ZrTiS4Br4 (#5) by r2SCAN+D3(BJ) -> minimum optical phonon frequency ω_min at the Γ point (imaginary modes negative) 67.97 cm-1
TiNi2Si2 (#139) by r2SCAN -> minimum optical phonon frequency ω_min at the Γ point (imaginary modes negative) 168.4 cm-1
VNb2 (I4/mmm), on the lattice of VMo2 by PBEsol -> minimum optical phonon frequency ω_min at the Γ point (imaginary modes negative) 195.8 cm-1
CrNi2 (#194) by HSE06 (remark: doubtful: the cell isn't fully relaxed) -> minimum optical phonon frequency ω_min at the Γ point (imaginary modes negative) -104.2 cm-1
HfSn2PtS8 (#12) by SevenNet-0 (machine-learned potential) -> minimum optical phonon frequency ω_min at the Γ point (imaginary modes negative) 46.96 cm-1
Cd2SnGeAs4 (#82) by r2SCAN -> minimum optical phonon frequency ω_min at the Γ point (imaginary modes negative) 45.37 cm-1
Sr2Li2AsPO8 (#38) by PBEsol -> minimum optical phonon frequency ω_min at the Γ point (imaginary modes negative) -108.1 cm-1, average ε_∞ 2.893, directionally averaged long-wavelength refractive index 1.701
HfTaCSb (#186) by PET-OMat-S (machine-learned potential) -> minimum optical phonon frequency ω_min at the Γ point (imaginary modes negative) 60.53 cm-1